Computed values

When an In atom (neighbours O at 2.09, 2.10, 2.11, 2.28 and 2.36 Å; nearest metal Ga at 2.81 Å; 2.66 Å from the defect) at interstitial H (charge +1; as a hydroxyl; nearest metals In at 2.7 Å, In at 2.7 Å, Ga at 2.8 Å, In at 2.8 Å and In at 2.9 Å) in amorphous ternary oxide containing indium and gallium in a mole ratio of 1 to 1 is calculated with r2SCAN ΔSCF (remark: not checked against measurements; a learned potential made the glass; includes a lasting rearrangement of the glass; without the cell's charged background, about 0.2 eV higher per unit of positive charge), the XPS chemical shift ΔEb of the In 3d level relative to its mean in the defect-free film is 0.41 eV.

We ran LAK ΔSCF on r2SCAN geometries on an In atom (with a share of the trapped electrons; neighbours O at 2.15, 2.17, 2.18 and 2.52 Å; nearest metal In at 2.77 Å; 2.07 Å from the defect) at an O vacancy holding one H (charge -1; as H on metal; the missing O was bonded to 2 In and 1 Ga; nearest metals In at 1.4 Å, In at 2.1 Å, Ga at 2.7 Å, Ga at 3.2 Å and Zn at 3.2 Å) in amorphous InGaZnO4 of low density (5.53 g/cm³) (remark: not checked against measurements; a learned potential made the glass; it may ionize in a larger cell; metals trap two of the electrons, and in HSE06 such forms are almost never as stable as charge +1; without the cell's charged background, about 0.2 eV higher per unit of positive charge) and found that its XPS chemical shift ΔEb of the In 3d level relative to its mean in the defect-free film is -0.55 eV.

We ran LAK ΔSCF on r2SCAN geometries on an In atom (neighbours O at 2.09, 2.14, 2.17, 2.20 and 2.39 Å; nearest metal Ga at 3.08 Å; 3.12 Å from the defect) at interstitial H (charge +1; as a hydroxyl; nearest metals Ga at 2.5 Å, Ga at 2.5 Å, In at 2.6 Å, Ga at 2.7 Å and In at 3.1 Å) in amorphous mixed oxide of indium, gallium and zinc in the atomic proportions 2:2:1 (remark: not checked against measurements; a learned potential made the glass; without the cell's charged background, about 0.2 eV higher per unit of positive charge) and found that its XPS chemical shift ΔEb of the In 3d level relative to its mean in the defect-free film is 0.72 eV.

When an In atom (with a share of the trapped electrons; neighbours O at 2.16, 2.24, 2.24, 2.29 and 2.43 Å; nearest metal Zn at 2.66 Å; 2.57 Å from the defect) at interstitial H (charge -1; as a hydroxyl; nearest metals Zn at 2.5 Å, In at 2.6 Å, Ga at 2.6 Å, Zn at 2.6 Å and Zn at 2.7 Å) in amorphous In-Ga-Zn oxide (In:Ga:Zn = 2:1:2) is calculated with HSE06 ΔSCF on r2SCAN geometries (remark: not checked against measurements; a learned potential made the glass; it may ionize in a larger cell; metals trap two of the electrons, and in HSE06 such forms are almost never as stable as charge +1; without the cell's charged background, about 0.2 eV higher per unit of positive charge), the XPS chemical shift ΔEb of the In 3d level relative to its mean in the defect-free film is -0.78 eV.

When an In atom (with a share of the trapped electrons; neighbours O at 2.11, 2.12, 2.16, 2.36 and 2.44 Å; nearest metal In at 2.79 Å; 4.25 Å from the defect) at interstitial H (charge -1; as a hydroxyl; nearest metals Zn at 2.4 Å, Zn at 2.5 Å, Zn at 2.6 Å, Zn at 2.6 Å and Zn at 2.7 Å) in amorphous ternary oxide containing indium and zinc in a mole ratio of 1 to 3 is calculated with r2SCAN ΔSCF (remark: not checked against measurements; a learned potential made the glass; it may ionize in a larger cell; metals trap two of the electrons, and in HSE06 such forms are almost never as stable as charge +1; without the cell's charged background, about 0.2 eV higher per unit of positive charge), the XPS chemical shift ΔEb of the In 3d level relative to its mean in the defect-free film is -0.47 eV.

When an In atom (neighbours O at 2.17, 2.20, 2.23, 2.27, 2.30 and 2.39 Å; H at 1.97 Å; nearest metal In at 3.28 Å; 1.97 Å from the defect) at an O vacancy holding two H (charge 0; as two H on metals; the missing O was bonded to 3 In; nearest metals In at 1.9 Å, In at 2.1 Å, In at 2.1 Å, In at 3.7 Å and In at 3.7 Å) in amorphous ternary oxide containing indium and gallium in a mole ratio of 3 to 1 is calculated with HSE06 ΔSCF on r2SCAN geometries (remark: not checked against measurements; a learned potential made the glass), the XPS chemical shift ΔEb of the In 3d level relative to its mean in the defect-free film is 0.16 eV.

We ran LAK ΔSCF on r2SCAN geometries on an In atom (with a share of the trapped electrons; neighbours O at 2.06, 2.24 and 2.29 Å; H at 2.13 Å; nearest metal In at 2.75 Å; 1.7 Å from the defect) at an O vacancy holding one H (charge -1; as H on metal; the missing O was bonded to 3 In; nearest metals In at 1.7 Å, In at 2.1 Å, In at 2.3 Å, Ga at 3.0 Å and Zn at 3.1 Å) in amorphous In-Ga-Zn oxide (In:Ga:Zn = 4:2:3) (remark: not checked against measurements; a learned potential made the glass; it may ionize in a larger cell; metals trap two of the electrons, and in HSE06 such forms are almost never as stable as charge +1; without the cell's charged background, about 0.2 eV higher per unit of positive charge) and found that its XPS chemical shift ΔEb of the In 3d level relative to its mean in the defect-free film is -0.44 eV.

We ran HSE06 ΔSCF on r2SCAN geometries on an In atom (neighbours O at 2.12, 2.18, 2.21 and 2.31 Å; H at 1.74 Å; nearest metal Ga at 3.02 Å; 1.74 Å from the defect) at an O vacancy holding one H (charge -1; as H on metal; the missing O was bonded to 2 In and 1 Ga; nearest metals Ga at 1.5 Å, In at 1.7 Å, In at 2.3 Å, Ga at 3.8 Å and In at 3.9 Å) in amorphous mixed oxide of indium, gallium and zinc in the atomic proportions 2:1:1 (remark: not checked against measurements; a learned potential made the glass; metals trap two of the electrons, and in HSE06 such forms are almost never as stable as charge +1; without the cell's charged background, about 0.2 eV higher per unit of positive charge) and found that its XPS chemical shift ΔEb of the In 3d level relative to its mean in the defect-free film is 0.02 eV.